Calculated properties

rev-vdW-DF2 gives Ru(CH3C(CH)C(CH2)CH3) adsorbed on Al/Ru-terminated RuAl(110) (remark: some starts fell apart, so it may be short-lived) a shortest bond from adsorbate Ru to surface Ru of 2.32 Å, a shortest bond from adsorbate Ru to surface Al of 2.37 Å, a shortest bond from adsorbate C to surface Ru of 2.22 Å, a shortest bond from adsorbate C to surface Al of 2.33 Å, a Ru-C bond length within the adsorbate of 2.07 Å and a longest C-C bond length within the adsorbate of 1.52 Å.

rev-vdW-DF2 predicts that RuO(chd) adsorbed on Ru(10-15) precovered with 11.8 O per nm² (1.35 nm² cell, chd: 1,3-cyclohexadiene) (remark: the layer rearranges into a higher form than its reference, and a lower one may exist; an adsorbed state may be short-lived; the search may have missed a lower arrangement of the layer) has a shortest bond from adsorbate Ru to surface Ru of 2.62 Å, a shortest bond from adsorbate O to surface Ru of 2.00 Å, a longest Ru-C bond length within the adsorbate of 2.37 Å, a longest C-C bond length within the adsorbate of 1.54 Å and a Ru-O bond length within the adsorbate of 2.03 Å.